Simulation summary

formula & case & theory & remark & result \\
\hline
a-SiO$_{2}$ slab with 4.1 surface OH per nm² & reaction O-H* + WF6 → O-WF5* + HF at a full inhibitor layer of acetic acid (bound by AcOH + OH* → C2H3O2* + H2O; 3.4 per nm²), 1.45 nm² cell, gas at 10 Pa & transition-state theory on rev-vdW-DF2//r2SCAN+rVV10 & not checked against measurements; one patch of a glass that a learned potential made; the slab has a lower form; with estimated vibrations & log k (base 10, k in s⁻¹) for the surface reaction from the adsorbed state at 400 °C -3.4 \\
amorphous InGaZnO$_{4}$ quenched at 270 K/ps & Ga atom (bonded to 4 O at 1.80 to 1.89 Å) (the lower in coupling of 2 such), defect-free, quenched sample 5 & r2SCAN with semicore states & such values missed their lab check; a learned potential made the glass & C_Q(⁷¹Ga) 17.4 MHz \\
MgO & Na–vacancy defect pair (Na$_{\mathrm{Mg}}$–V$_{\mathrm{Mg}}$), in its lowest form at each charge & HSE06 hybrid DFT & not checked against measurements & charge-state +1 relaxation volume, Fermi level pinned to the valence band edge 8.3 Å3; relaxation volume for q = +1, E$_{F}$ at the CBM 18.7 Å3 \\
HCOO on the (111) surface of rhodium precovered with 6.0 chlorine atoms per nm² & 1.01 nm² cell & optB88-vdW//rev-vdW-DF2 & the same calculation in rev-vdW-DF2 missed its lab check on clean surfaces & E$_{f}$ [H$_{2}$O(g)/CH$_{4}$(g)/H$_{2}$(g) reference] 1.23 eV; change in adsorption energy relative to the clean surface (positive = weaker binding) 0.25 eV \\
the reaction SiCl3OCH(CH3)2* → SiCl2OCH(CH3)2* + Cl* on Si-terminated C54-TiSi2(111) & - & r2SCAN+rVV10//rev-vdW-DF2 & the same calculation in rev-vdW-DF2 missed its lab check & intrinsic activation energy of the surface step, from the adsorbed reactant 0.83 eV; E$_{TS}$ − E(gas-phase reactant) 0.24 eV \\
0.5 ML O(3-fold hollow)/Mo(110)-(2×1) & O atom (bonded to H and C, and to 2 Mo of the surface) of intact adsorbed BuOH, coverage 0.89 per nm² & r2SCAN+rVV10 & - & bond distance R(O–H) 0.97 angstrom; bond distance R(O–C) 1.48 angstrom; min. O-Mo bond length (to surface) 2.36 angstrom; longest O–Mo bond length to the surface 2.47 angstrom; height z (z = 0 at the top heavy atom of the adsorbate-free surface) 0.9 angstrom \\
Al-for-Hf substitution in a monoclinic HfO$_{2}$(010) stack with W(110) electrodes on both sides & 10.5 Å from the electrode's outer plane at interface 1, in the monoclinic HfO2, at a site bonded to 7 O, 9.4×10¹³ per cm² & LAK & one site in one model; not checked against measurements & E$_{f}$ at the electrode Fermi level, relative to fcc Al and hcp Hf 2.19 eV \\
hydroxylated monoclinic HfO$_{2}$($\bar{1}$11) (2.3 terminal OH nm⁻², 2.3 bridging OH nm⁻²) & etch step HCl(g) → Cl (on 1 Hf) + H (on 1 O) (HCl splitting its H-Cl bond, starting over Hf and O), 1.31 nm² cell & r2SCAN+rVV10 & not checked against measurements; no saddle was found; the barrier from the intact adsorbed state is unknown & activation energy referenced to the starting configuration of the path 0.00 eV \\
the gas-phase reaction TaF4(OiPr) → TaF3(OiPr) + F & - & a collision-limit estimate on PBE0-D3(BJ) & not checked against measurements & log₁₀ of the upper-bound high-pressure-limit rate coefficient in s⁻¹ at 200 °C -45.7; log₁₀ of the upper-bound high-pressure-limit rate coefficient in s⁻¹ at 300 °C -34.7; log₁₀ of the upper-bound high-pressure-limit rate coefficient in s⁻¹ at 400 °C -27.0 \\
reaction Ru(cyclo[CH2CHCHCHCHCH])(PhEt)* → Ru(PhEt)* + cyclo[CH2CHCHCHCHCH]* on Ru(10-15) & PhEt: ethylbenzene & harmonic transition-state theory on optB88-vdW//rev-vdW-DF2 & the same calculation in rev-vdW-DF2 missed its lab check on barriers; the barrier may be far too high, as the path may not begin at the reactant's lowest pose; no saddle, as the path falls straight to the products & 200 °C forward rate constant, log10(k/s⁻¹) 8.6; 300 °C forward rate constant, log10(k/s⁻¹) 9.4; 400 °C forward rate constant, log10(k/s⁻¹) 9.9; log10 of the site-normalized backward rate constant in s⁻¹ at unit coverages, 300 °C 1.6 \\
gas-phase reaction BH2(NHMe) → BH3 + HN=CH2 & - & PBE0-D3(BJ) & - & imaginary frequency of the transition state (absolute value) 434 cm^-1; C···H separation in the TS structure for the bond undergoing scission 2.167 angstrom; B···N separation in the TS structure for the bond undergoing scission 1.711 angstrom; B···H separation in the TS structure for the nascent bond 1.232 angstrom \\
pristine TiN(100) & ordered monolayer of the amine C18H39N (R-NH2 → RNH2*, R = octadecyl) & optB88-vdW on rev-vdW-DF2 geometries & not checked against measurements; a small difference, which magnifies errors & reaction energy per additional molecule as coverage goes from 3.20 to 3.74 nm⁻² (negative if favourable) -2.8 eV; reaction energy per additional molecule as coverage goes from 3.74 to 4.48 nm⁻² (negative if favourable) -2.9 eV \\